α-cristobalite SiO2(101) with 4.9 single silanols per nm², band of the O-H stretch of weakly hydrogen-bonded OH bonded to Si (the lower in wavenumber of 2 such; 2 modes per cell) at the reacting site before the step O-H* + SiMe3(NEt2) → O-SiMe2(NEt2)* + CH4, 1.6 nm² cell
functional: r²SCAN+rVV10
remark: not checked against measurements
IR intensity per cell with the field normal to the surface: 35 km/mol